Calculated properties

r2SCAN gives Al₄CO₄ [Cmc2₁] a net magnetization of 0.00 μB/atom.
r2SCAN gives NiPdSi₂ [P2₁/m] a net magnetization of 0.00 μB/atom.
r2SCAN predicts that InNbF₆ [R3̄] has a net magnetization of 0.00 μB/atom.
r2SCAN gives Rh₂In₅ [C2/m] a net magnetization of 0.00 μB/atom.
r2SCAN predicts that Pt₃Te₂ [R32] has a net magnetization of 0.00 μB/atom.
r2SCAN gives ordered Mg₀.₂₅Cd₀.₇₅Se [P4̄3m] a net magnetization of 0.00 μB/atom.
r²SCAN+rVV10 gives PdTe [P4₂/m] a net magnetization of 0.00 μB/atom.
r²SCAN+rVV10 predicts that TlIn₂I₃ [Cmcm] has a net magnetization of 0.00 μB/atom.
r2SCAN gives RuBe₈Ge₃Si₄P₁₆ [I4̄] a net magnetization of 0.00 μB/atom.
r2SCAN predicts that Y₂AuS [Cmcm] has a net magnetization of 0.00 μB/atom.
r2SCAN predicts that LiNbO3-type PbZnO₃ [R3c] has a net magnetization of 0.00 μB/atom.
r2SCAN gives TiNb₂C₂ [R3̄m] a net magnetization of 0.00 μB/atom.
vdW-DF3-opt2 gives Al(SH)S [Cmc2₁] a net magnetization of 0.00 μB/atom.
r²SCAN+rVV10 predicts that Gd₃AlO [Pm3̄m] has a net magnetization of 0.00 μB/atom.
PBEsol gives Ni3In2Se2 [R-3m] a net magnetization of 0.00 μB/atom.
r²SCAN+U predicts that Ni₇CoTa₁₆O₄₈ [C2/m] has a net magnetization of 0.01 μB/atom.